PET-OMAD-S (machine-learned potential) predicts that AlAg (P3̄m1) (remark: without LO-TO splitting) has a highest Γ-point phonon frequency of 321 cm^-1.

DFT (PBEsol) predicts that ordered Hf₀.₅Ti₀.₅N (R3m) (remark: without LO-TO splitting) has a highest Γ-point phonon frequency of 552 cm^-1.